First-principles data

Q: What does DFT-r2SCAN give for Ca3Zn3S4Te2 (P3m1)?
A: The calculated smallest direct gap is 0.548 eV.